According to r²SCAN, PrCuPb (space group P6_3/mmc) has a mean Bader basin volume (Pr) of 22.6 Å³, a mean Bader basin volume (Cu) of 19.2 Å³ and a mean Bader basin volume (Pb) of 32.9 Å³. At the r²SCAN level, BiCoS2 (space group R-3m) shows a mean Bader basin volume (Bi) of 29.3 Å³, a mean Bader basin volume (Co) of 9.2 Å³ and a mean Bader basin volume (S) of 20.4 Å³. According to r²SCAN, TiVGeC (space group P-6m2) has a mean Bader basin volume (Ti) of 9.2 Å³, a mean Bader basin volume (V) of 9.1 Å³, a mean Bader basin volume (Ge) of 19.8 Å³ and a mean Bader basin volume (C) of 11.9 Å³. At the r²SCAN level, Sr4Al6O12Te (space group I-43m) shows a mean Bader basin volume (Sr) of 19.9 Å³, a mean Bader basin volume (Al) of 3.5 Å³, a mean Bader basin volume (O) of 19.9 Å³ and a mean Bader basin volume (Te) of 75.4 Å³.